Simulation summary

Calculations on trigonal RbGa₆Ge (P-3m1, no. 164) with r²SCAN+rVV10 yield a formation enthalpy of -0.08 eV/atom. Calculations on tetragonal Cu₂ZnGe₅P₈ (P-4, no. 81) with r²SCAN yield a theoretical density of 4.32 g/cm3, a formation energy with respect to competing phases of 11 meV atom⁻¹, a cohesion energy of 3.65 eV/atom and an electronic density of states at the Fermi level N(EF) of 0.00 per eV per atom.